{"compound": "formation of HCl* and Zn* from ZnCl* and H* on Cu(111)", "method": "RPBE//rev-vdW-DF2", "activation energy E_a (reference: reactants adsorbed separately) [eV]": 1.74}